First-principles data

bare W(110), surface W atom (bonded to 10 W, and to Cl of the adsorbate; level with the adsorbate-free surface's top heavy atom; one of 4 alike) beside reacted SiH2Cl2 (split into SiH2 (on W) and 2 × Cl (on W)), coverage 0.88 per nm² | PBEsol ΔSCF on r2SCAN+rVV10 geometries (remark: its lab check passed, but had no case like this; other products may be lower) | W 4f7/2 XPS peak position on a Fermi-referenced binding-energy scale calibrated with one measured line: 31.28 eV | W 4f7/2 core-level shift with respect to the substrate line: -0.11 eV